Computed values

Crystal	System	Theory	Remark	Result
silyl-transfer reaction MoOCl$_4$ + SiHCl$_3$ → MoO(SiCl$_3$)Cl$_3$ + HCl in the gas phase	-	ωB97M-V//ωB97X-D3(BJ) (ωB97X-V for some structures)	not checked against measurements	enthalpy of activation at 298 K (singlet pathway, from separated reactants) 140.9 kJ/mol
gas-phase reaction ZnCl2 + H2O → ZnCl(OH) + HCl	-	ωB97M-V	not checked against measurements; the saddle lies below the separated products; the barrier from the reactants' complex may be much higher	ΔH‡ (298 K), one step, relative to separated reactants 56.0 kJ/mol; one-step Gibbs activation energy at 298 K and 1 bar with respect to the free reactants 90 kJ/mol; one-step Gibbs activation energy at 500 K and 1 bar with respect to the free reactants 114 kJ/mol; one-step Gibbs activation energy at 700 K and 1 bar with respect to the free reactants 138 kJ/mol; ΔS^‡ of the elementary step at 298 K and 1 bar, vs. separated reactants -115 J/(mol K)
gas-phase reaction Si(vinyl)(OMe)3 → SiH(OMe)3 + C2H2	-	PBE0-D3(BJ)	not checked against measurements	ΔH‡ (298 K), one step 373.0 kJ/mol; single-step entropy of activation, ΔS‡, at 298 K and 1 bar -16 J/(mol K)
gas-phase reaction GeCl3(NEt2) → GeHCl3 + EtN=CHMe	-	ωB97M-V//PBE0-D3(BJ)	not checked against measurements	ΔH‡ (298 K), one step 273.0 kJ/mol; one-step Gibbs energy of the transition state relative to the reactants at 298 K and 1 bar 275 kJ/mol; one-step Gibbs energy of the transition state relative to the reactants at 500 K and 1 bar 276 kJ/mol; one-step Gibbs energy of the transition state relative to the reactants at 700 K and 1 bar 277 kJ/mol
gas-phase ligand-exchange reaction HfI$_4$ + SiH$_3$N(CH$_3$)$_2$ → Hf(N(CH$_3$)$_2$)I3 + SiH$_3$I	-	r2SCAN-D4//ωB97X-D3(BJ)	not checked against measurements	enthalpy of activation at 298 K (singlet pathway, from separated reactants) 42.2 kJ/mol
gas-phase reaction Al(CH3CH(CH3)O)(N(CH3)2)2 → AlH(N(CH3)2)2 + CH3C(CH3)O	-	ωB97M-V//PBE0-D3(BJ)	this method missed its lab check on main-group barriers; the saddle lies below the separated products	enthalpy of activation at 298 K for a single step 149.8 kJ/mol
gas-phase reaction SiH2(NHtBu)2 + HF → SiH2F(NHtBu) + tBuNH2	-	CCSD(T)//PBE0-D3(BJ)	not checked against measurements; the barrier from the reactants' complex may be much higher	ΔH‡ (298 K), one step, relative to separated reactants 11.2 kJ/mol
the gas-phase reaction Hdmap → CH3N(CH3)CH2CHCH2 + H2O	Hdmap: 1-dimethylamino-2-propanol	PBE0-D3(BJ)	the same calculation in ωB97M-V missed its lab check on main-group barriers	enthalpy of activation at 298 K for a single step 268.2 kJ/mol; single-step activation entropy at 298 K and 1 bar -2 J/(mol K)
gas-phase reaction AlMe2(NEt2) → AlMe2(NHEt) + C2H4	-	ωB97M-V//PBE0-D3(BJ)	not checked against measurements	ΔH‡ (298 K), one step 289.4 kJ/mol; one-step Gibbs energy of the transition state relative to the reactants at 298 K and 1 bar 288 kJ/mol; one-step Gibbs energy of the transition state relative to the reactants at 500 K and 1 bar 287 kJ/mol; one-step Gibbs energy of the transition state relative to the reactants at 700 K and 1 bar 286 kJ/mol
gas-phase reaction GeH3(OH) → GeH2 + H2O	-	ωB97M(2)//PBE0-D3(BJ)	not checked against measurements	ΔH‡ (298 K), one step 247.5 kJ/mol
gas-phase conversion of WCl$_5$ to W(CH$_3$O)Cl$_4$ via protonolysis by CH$_3$OH with release of HCl	-	CCSD(T)//ωB97X-D3(BJ)	the same calculation in ωB97M-V missed its lab check on activation energies; strong spin-orbit coupling is left out; its basis overbinds saddles with such heavy atoms, so the barrier is probably too low	Δ‡H at 298 K (doublet PES, referenced to separated reactants) -15.5 kJ/mol
MoO$_2$Br$_2$ + HI → MoO(OH)Br$_2$I (addition, gas phase)	-	PBE0-D3(BJ)//ωB97X-D3(BJ)	not checked against measurements; part of the path wasn't followed, so the barrier may be higher	enthalpy of activation at 298 K (singlet pathway, from separated reactants) 47.4 kJ/mol
gas-phase reaction SrCp2 + HF → SrCpF + CpH	-	ωB97M(2)//PBE0-D3(BJ)	not checked against measurements; the saddle lies below the separated products; the reactants first form a complex; the barrier from the reactants' complex may be much higher	ΔH‡ (298 K), one step, relative to separated reactants -32.7 kJ/mol
gas-phase reaction SiBr3CH3 → SiBr2CH2 + HBr	-	r2SCAN-D4//PBE0-D3(BJ)	the same calculation in ωB97M-V missed its lab check on main-group barriers; the saddle lies below the separated products	enthalpy of activation at 298 K for a single step 301.9 kJ/mol
the gas-phase reaction MoO2Br2 + SiH3OH → MoO2(OSiH3)Br + HBr	second reactant: a molecular model of a lone silanol, in its smallest model; surface modeled: silica	ωB97M-V//ωB97X-D3(BJ)	not checked against measurements	enthalpy of activation at 298 K (singlet pathway, from separated reactants) 36.9 kJ/mol
gas-phase reaction Mg(vinyl)2 → MgH(vinyl) + C2H2	-	ωB97M-V//PBE0-D3(BJ)	not checked against measurements	ΔH‡ (298 K), one step 189.4 kJ/mol; one-step Gibbs energy of the transition state relative to the reactants at 298 K and 1 bar 193 kJ/mol; one-step Gibbs energy of the transition state relative to the reactants at 500 K and 1 bar 195 kJ/mol; one-step Gibbs energy of the transition state relative to the reactants at 700 K and 1 bar 196 kJ/mol
gas-phase reaction SiH3(nPr) → SiH2 + C3H8	-	ωB97M-V//PBE0-D3(BJ)	this method missed its lab check	ΔH‡ (298 K), one step 292.9 kJ/mol; one-step Gibbs energy of the transition state relative to the reactants at 298 K and 1 bar 290 kJ/mol; one-step Gibbs energy of the transition state relative to the reactants at 500 K and 1 bar 289 kJ/mol; one-step Gibbs energy of the transition state relative to the reactants at 700 K and 1 bar 288 kJ/mol
gas-phase reaction cyclo[C(CH3)(SiCl3)CHCHCHCH] → cyclo[C(CH2)CHCHCHCH] + SiHCl3	-	r2SCAN+rVV10//PBE0-D3(BJ)	the same calculation in ωB97M-V missed its lab check on main-group barriers	enthalpy of activation at 298 K for a single step 312.5 kJ/mol
gas-phase protolysis MoOCl4 + HN(CH3)2 → MoO(N(CH3)2)Cl3 + HCl	-	PBE0-D3(BJ)//ωB97X-D3(BJ)	the same calculation in ωB97M-V missed its lab check on activation energies	enthalpy of activation at 298 K (singlet pathway, from separated reactants) 16.5 kJ/mol
the gas-phase reaction AlH2(nPr) → AlH + C3H8	-	ωB97M(2)//PBE0-D3(BJ)	not checked against measurements	ΔH‡ (298 K), one step 254.8 kJ/mol
gas-phase reaction Rh(acac)(cod) + H2 → RhH(cod) + Hacac	acac: acetylacetonato, cod: 1,5-cyclooctadiene	ωB97M(2)//PBE0-D3(BJ)	not checked against measurements; the saddle lies below the separated products; oxidative addition wasn't searched	ΔH‡ (298 K), one step, relative to separated reactants 121.4 kJ/mol
gas-phase reaction AlH2Br → AlH + HBr	-	ωB97M-V//PBE0-D3(BJ)	this method missed its lab check on main-group barriers	enthalpy of activation at 298 K for a single step 282.6 kJ/mol
gas-phase reaction SbH2Ph → SbH + C6H6	-	CCSD(T)//PBE0-D3(BJ)	not checked against measurements; the products need a change of spin	ΔH‡ (298 K), one step 146.0 kJ/mol
the gas-phase abstraction Ga(C2H5)3 + H → Ga(CH3CH)(C2H5)2 + H2	-	PBE0-D3(BJ)//ωB97X-D3(BJ)	the same calculation in ωB97M-V missed its lab check on activation energies	Δ‡H at 298 K (doublet PES, referenced to separated reactants) 5.8 kJ/mol